* Cs<sub>2</sub>CeO<sub>3</sub> (space group Cmc2<sub>1</sub>): DFT-HSE06 computed direct band gap 4.05 eV, computed SOC-corrected band gap 3.92 eV, computed lowest direct energy gap with spin–orbit effects 3.96 eV